Simulation summary

compound, space group, system, method, remark, result
V10FeCo, I4/mmm, -, SevenNet-0 (machine-learned potential), -, elastic tensor component C11 204.8 GPa; elastic tensor component C12 183.7 GPa; elastic tensor component C13 149.3 GPa; elastic tensor component C33 251.3 GPa; elastic tensor component C44 -59.13 GPa
BaCu₂SiSe₄, "I222, no. 23", +1.6% uniaxial strain along [100], DFT-PBEsol, -, E_strained − E_unstrained 1.159 meV atom⁻¹; axial stress under uniaxial loading (tensile positive) 0.998 GPa
TaCo2, Fd-3m, on the lattice of PuCo2, MACE-MPA-0 (machine-learned potential), without LO-TO splitting, highest optical phonon frequency at Γ 235 cm-1
Sn3Se2Te, Cmc21, -, r²SCAN+rVV10, -, D_calc 4.954 g/cm3; avg. NN distance rNN 2.755 Å; cell parameter a 11.85 Å; b 11.51 Å; c 6.309 Å; closest interatomic contact involving tin 2.711 Å
YFe2Ge2, I4/mmm, on the lattice of YPt2Ge2, DFT-PBEsol, -, net spin moment 0.8 μB per atom
LaMnSbO₆, "P312, no. 149", -1% biaxial strain in the (0001) plane, r²SCAN+rVV10, -, maximum local spin moment 2.626 μ_B; mL (most magnetic element) -0.018 μ_B; E_strained − E_unstrained 2.476 meV atom⁻¹; ⟨σ∥⟩ (tension positive) -3.049 GPa
RuNi₂Pt₂Pd, "P4/mmm, no. 123", -, PET-OMat-S (machine-learned potential), -, elastic tensor component C44 120.9 GPa; Poisson's ratio (Voigt–Reuss–Hill average) 0.311; longitudinal sound velocity vl (polycrystalline) 4.817 km/s; shear sound speed (polycrystalline) 2.525 km/s; elastic-constant Debye temperature TD 351.4 K
CaCdC2O6, R-3, on the lattice of CaMgC2O6, MS1, -, harmonic mean of the directional hole effective masses 1.781 m_e
AuZn₂Ga, "P4/mmm, no. 123", -, PET-OMAD-S (machine-learned potential), -, lowest optical phonon frequency at Γ (imaginary shown as negative) 66.70 cm-1
C₁₂H₁₂N₂S₂, "P1̄, no. 2", at 3 GPa, B3PW91, -, calculated E_gap 3.6 eV
MnAl₂TiO₆, "R3, no. 146", +1% biaxial strain in the (0001) plane, PBEsol+DMFT, not the ground state, long-time d-shell moment in the paramagnet (maximum over sites) 4.827 μ_B; largest instantaneous d-shell magnetic moment 4.844 μ_B
Fe₂IrRh₃Pt₃, "Cm, no. 8", "+1.5% biaxial strain in the (010) plane, other dimensions held", DFT-r2SCAN, not the ground state, density of electronic states g(E) within roughly 0.2 eV on either side of the Fermi level 1.060 states/eV per atom; degree of spin polarisation around EF -2.56 %; maximum local spin moment 3.354 μ_B